Simulation summary

Crystal; Space group; Functional; Hole mass (harmonic mean over directions) [m_e]; Largest spin moment on one atom [μB]
CuP₂MoSe₆; C2, no. 5; r²SCAN+rVV10; 0.898; 2.329